DFT results

Cu$_5$Ag (P4/mmm) was studied in GGA-PBEsol, where its DOS within ~0.4 eV of E$_F$ equals 0.306 states/eV per atom, its Hill-averaged shear modulus G$_H$ equals 46.55 GPa, its Hill-averaged Young's modulus equals 127.0 GPa, its elastic stiffness c11 equals 220.3 GPa, its elastic stiffness c12 equals 101.1 GPa and its elastic stiffness c13 equals 147.3 GPa.
Substitutional vanadium on the Nb site in Nb$_4$BSi (P4/mcc) (1 in every 16 substituted) was studied in PET-MAD-S 1.6 (machine-learned potential) (remark: doubtful: the cells may differ in a second way, such as a distortion that only some of them made, so their differences needn't come from the stated change), where its ΔE$_{sub}$ equals -0.1 eV.